Calculated properties

We ran r²SCAN on tetragonal hafnium iron silicide (Hf₄FeSi) (P4/mcc) and found that its number of 5d electrons per hafnium atom in filled states is 3.1, its occupied Hf 5d band center relative to the Fermi level is -1.72 eV, its number of 3d electrons per iron atom in filled states is 6.8, its occupied Fe 3d band center relative to the Fermi level is -2.33 eV, its number of 3p electrons per silicon atom in filled states is 3.0 and its occupied Si 3p band center relative to the Fermi level is -3.33 eV.

We ran r2SCAN+U on tetragonal lithium manganese tin oxide (Li₂MnSnO₄) (I4̄m2) and found that its volume per atom is 10 Å³/atom.

When monoclinic zirconium gallium phosphide (Zr₂GaP) (P2₁/m) is calculated with r²SCAN, the average net Bader charge per Zr atom is 1.34 e, the average net Bader charge per Ga atom is -0.94 e and the average net Bader charge per P atom is -1.73 e.

When tetragonal Ba₂AgGa₄Al₃ intermetallic (P4̄m2) is calculated with r²SCAN, the number of 5p electrons per barium atom in filled states is 5.9, the occupied Ba 5p band center relative to the Fermi level is -13.41 eV, the number of 4d electrons per silver atom in filled states is 9.8, the occupied Ag 4d band center relative to the Fermi level is -4.95 eV, the number of 4s electrons per gallium atom in filled states is 1.2 and the occupied Ga 4s band center relative to the Fermi level is -6.28 eV.